First-principles data

Within DFT (r2SCAN), B4FeNiTa4 (P4/mnc, #128) is found to have a largest atomic moment of 2.12 μB, a magnetisation of 0.00 T, a size of the spin polarisation at Fermi level of 0.0 % and a lead of parallel spins over the best other order of -54.1 meV per magnetic atom.

Within DFT-PBE, CoScZnZr (F-43m, #216) is found to have a volume of 17.2 Å³ per atom.

Within DFT (r2SCAN), Eu2YTaO6 (R-3) (remark: the magnetic order is undecided) is found to have a net moment of 0.00 μB per atom.

Within r2SCAN+rVV10, CsI3Sn (R-3m, #166) is found to have a net moment of 0.00 μB per atom.